Simulation summary

compound & space group & method & result \\
\hline
Al₂BiS₄ & P4/nnc & r²SCAN & electric field gradient Vzz at Bi -107 ×10²¹ V/m²; EFG asymmetry (Bi) 0.00; size of the Bi NMR quadrupolar coupling CQ 1095 MHz; highest zero-field quadrupole resonance frequency of the Bi nuclei 182 MHz; electric field gradient Vzz at S -3.96 ×10²¹ V/m²; EFG asymmetry (S) 0.29 \\
La3Se4 & I-43d & r2SCAN+rVV10 & electric field gradient Vzz at La 4.45 ×10²¹ V/m²; EFG asymmetry (La) 0.00; size of the La NMR quadrupolar coupling CQ 22.2 MHz; highest zero-field quadrupole resonance frequency of the La nuclei 4.75 MHz; electric field gradient Vzz at Se 2.83 ×10²¹ V/m²; EFG asymmetry (Se) 0.00 \\
Ba₄I₂SeTe & P2/m & r2SCAN+rVV10 & electric field gradient Vzz at Te -1.95 ×10²¹ V/m²; EFG asymmetry (Te) 0.97; electric field gradient Vzz at Se 1.26 ×10²¹ V/m²; EFG asymmetry (Se) 0.94 \\
B₂CeO₆Rb₂ & R3̄m & r²SCAN & electric field gradient Vzz at Rb 4.03 ×10²¹ V/m²; EFG asymmetry (Rb) 0.00; size of the Rb NMR quadrupolar coupling CQ 13.0 MHz; highest zero-field quadrupole resonance frequency of the Rb nuclei 6.51 MHz; electric field gradient Vzz at Ce 3.37 ×10²¹ V/m²; EFG asymmetry (Ce) 0.00 \\
CsAl3S5 & P21/c & r2SCAN+rVV10 & electric field gradient Vzz at Cs 4.77 ×10²¹ V/m²; EFG asymmetry (Cs) 0.63; size of the Cs NMR quadrupolar coupling CQ 0.396 MHz; highest zero-field quadrupole resonance frequency of the Cs nuclei 0.081 MHz \\
Ag₃NaS₂ & Fd3̄m & r²SCAN & electric field gradient Vzz at Na -0.21 ×10²¹ V/m²; EFG asymmetry (Na) 0.00; size of the Na NMR quadrupolar coupling CQ 0.538 MHz; highest zero-field quadrupole resonance frequency of the Na nuclei 0.269 MHz; electric field gradient Vzz at Ag -15.8 ×10²¹ V/m²; EFG asymmetry (Ag) 0.18 \\
Ni₄Sn₂Sr & I4/mcm & r²SCAN & electric field gradient Vzz at Sr 11.3 ×10²¹ V/m²; EFG asymmetry (Sr) 0.00; size of the Sr NMR quadrupolar coupling CQ 83.5 MHz; highest zero-field quadrupole resonance frequency of the Sr nuclei 13.9 MHz; electric field gradient Vzz at Ni -1.77 ×10²¹ V/m²; EFG asymmetry (Ni) 0.55 \\
Zr2NbGe6 & C222 & r²SCAN & electric field gradient Vzz at Zr 1.75 ×10²¹ V/m²; EFG asymmetry (Zr) 0.77; size of the Zr NMR quadrupolar coupling CQ 7.43 MHz; highest zero-field quadrupole resonance frequency of the Zr nuclei 2.04 MHz; electric field gradient Vzz at Nb -3.30 ×10²¹ V/m²; EFG asymmetry (Nb) 0.01 \\
C4H12F6N10Si & P-1 & r2SCAN+rVV10 & electric field gradient Vzz at Si -0.76 ×10²¹ V/m²; EFG asymmetry (Si) 0.92 \\
Cu2GeTe3 & Imm2 & r2SCAN+rVV10 & electric field gradient Vzz at Cu 1.26 ×10²¹ V/m²; EFG asymmetry (Cu) 0.36; size of the Cu NMR quadrupolar coupling CQ 6.72 MHz; highest zero-field quadrupole resonance frequency of the Cu nuclei 3.43 MHz; electric field gradient Vzz at Ge -5.04 ×10²¹ V/m²; EFG asymmetry (Ge) 0.94 \\
Al₃Ga₅La₂ & Ibam & r²SCAN & electric field gradient Vzz at La 2.38 ×10²¹ V/m²; EFG asymmetry (La) 0.16; size of the La NMR quadrupolar coupling CQ 11.9 MHz; highest zero-field quadrupole resonance frequency of the La nuclei 2.53 MHz \\
Na₂Co₂(C₂O₄)₃·2H₂O & P2₁/c & r2SCAN+U+rVV10 & electric field gradient Vzz at Na -0.99 ×10²¹ V/m²; EFG asymmetry (Na) 0.16; size of the Na NMR quadrupolar coupling CQ 2.50 MHz; highest zero-field quadrupole resonance frequency of the Na nuclei 1.26 MHz; electric field gradient Vzz at Co 10.5 ×10²¹ V/m²; EFG asymmetry (Co) 0.15 \\
Pd₂Y₂Zn₃ & C2/m & r²SCAN & electric field gradient Vzz at Y -3.59 ×10²¹ V/m²; EFG asymmetry (Y) 0.24; electric field gradient Vzz at Pd 11.4 ×10²¹ V/m²; EFG asymmetry (Pd) 0.29; size of the Pd NMR quadrupolar coupling CQ 182 MHz; highest zero-field quadrupole resonance frequency of the Pd nuclei 53.7 MHz \\
AgSbTeSe & Cm & r2SCAN+rVV10 & electric field gradient Vzz at Te -36.1 ×10²¹ V/m²; EFG asymmetry (Te) 0.10; electric field gradient Vzz at Se 26.6 ×10²¹ V/m²; EFG asymmetry (Se) 0.10 \\
Cs2Pt(SeO3)2 & C2/m & r²SCAN & electric field gradient Vzz at Cs 1.34 ×10²¹ V/m²; EFG asymmetry (Cs) 0.55; size of the Cs NMR quadrupolar coupling CQ 0.111 MHz; highest zero-field quadrupole resonance frequency of the Cs nuclei 0.023 MHz; electric field gradient Vzz at Se -34.6 ×10²¹ V/m²; EFG asymmetry (Se) 0.04 \\
Am₂CuRbS₄ & Cmcm & r²SCAN & electric field gradient Vzz at Rb -1.75 ×10²¹ V/m²; EFG asymmetry (Rb) 0.61; size of the Rb NMR quadrupolar coupling CQ 5.66 MHz; highest zero-field quadrupole resonance frequency of the Rb nuclei 3.00 MHz; electric field gradient Vzz at Cu -1.88 ×10²¹ V/m²; EFG asymmetry (Cu) 0.76 \\
BaBiCdSbSr & Cmc2₁ & r2SCAN+rVV10 & electric field gradient Vzz at Ba 3.95 ×10²¹ V/m²; EFG asymmetry (Ba) 0.63; size of the Ba NMR quadrupolar coupling CQ 22.5 MHz; highest zero-field quadrupole resonance frequency of the Ba nuclei 12.0 MHz; electric field gradient Vzz at Sr 2.91 ×10²¹ V/m²; EFG asymmetry (Sr) 0.22 \\
Ca₂InO₆Pd & P2₁/c & r²SCAN & electric field gradient Vzz at Ca -2.63 ×10²¹ V/m²; EFG asymmetry (Ca) 0.50; size of the Ca NMR quadrupolar coupling CQ 2.59 MHz; highest zero-field quadrupole resonance frequency of the Ca nuclei 0.541 MHz; electric field gradient Vzz at In -3.03 ×10²¹ V/m²; EFG asymmetry (In) 0.53 \\
Ag₃Au₄Sn₂ & P1̄ & r²SCAN & electric field gradient Vzz at Sn 3.60 ×10²¹ V/m²; EFG asymmetry (Sn) 0.22 \\
Pd2OCl2 & I41/amd & r²SCAN & electric field gradient Vzz at O -0.159 ×10²¹ V/m²; EFG asymmetry (O) 0.00; size of the O NMR quadrupolar coupling CQ 0.099 MHz; highest zero-field quadrupole resonance frequency of the O nuclei 0.030 MHz; electric field gradient Vzz at Cl -18.0 ×10²¹ V/m²; EFG asymmetry (Cl) 0.01 \\
CPbY₃ & Pm3̄m & r²SCAN & electric field gradient Vzz at Y -24.5 ×10²¹ V/m²; EFG asymmetry (Y) 0.00; electric field gradient Vzz at Pb 0.00 ×10²¹ V/m²; electric field gradient Vzz at C 0.00 ×10²¹ V/m² \\
CuDy₃Se₇Si & P6₃ & r²SCAN & electric field gradient Vzz at Cu 8.10 ×10²¹ V/m²; EFG asymmetry (Cu) 0.00; size of the Cu NMR quadrupolar coupling CQ 43.1 MHz; highest zero-field quadrupole resonance frequency of the Cu nuclei 21.5 MHz; electric field gradient Vzz at Si -0.66 ×10²¹ V/m²; EFG asymmetry (Si) 0.00 \\
Cl₆KPbSc & P3̄1c & r2SCAN+rVV10 & electric field gradient Vzz at Sc -0.016 ×10²¹ V/m²; EFG asymmetry (Sc) 0.00; size of the Sc NMR quadrupolar coupling CQ 0.086 MHz; highest zero-field quadrupole resonance frequency of the Sc nuclei 0.018 MHz; electric field gradient Vzz at Cl -5.52 ×10²¹ V/m²; EFG asymmetry (Cl) 0.47 \\
CI₅La₃ & P1̄ & r2SCAN+rVV10 & electric field gradient Vzz at C -2.71 ×10²¹ V/m²; EFG asymmetry (C) 0.04 \\